{"formula": "As-vacancy defect near the interface between Al₂O₃ and In₀.₅Ga₀.₅As(110)", "case": "9.1 Å into the In0.5Ga0.5As from interface 2, the lower (110) face of In0.5Ga0.5As against Al2O3, at a site bonded to 2 Ga + 2 In", "xc": "HISS", "remark": "one site in one model; one charge is only metastable; the same calculation in HSE06 missed its lab check", "trap energy ET − EV for the +3/+1 transition, with respect to the In₀.₅Ga₀.₅As valence band [eV]": -0.11, "trap energy ET − EV for the +2/+1 transition, with respect to the In₀.₅Ga₀.₅As valence band [eV]": -0.40, "trap energy ET − EV for the +1/0 transition, with respect to the In₀.₅Ga₀.₅As valence band [eV]": 0.99, "trap energy ET − EV for the +1/-1 transition, with respect to the In₀.₅Ga₀.₅As valence band [eV]": 0.95, "trap energy ET − EV for the 0/-1 transition, with respect to the In₀.₅Ga₀.₅As valence band [eV]": 0.90, "trap energy ET − EV for the -1/-2 transition, with respect to the In₀.₅Ga₀.₅As valence band [eV]": 1.32}